With DD-PBE0 on HSE06 geometries, we obtain for a Nb substitutional in diamond cubic Si (charge 0, spin 1/2, about D2d symmetry, nucleus: Si with 3 Si at 2.34 to 2.35 Å and 1 Nb at 2.51 Å, 2.51 Å from the atom with the most spin, mean of 4 alike) a net unpaired spin inside the atomic Voronoi polyhedron of 0.019 electrons.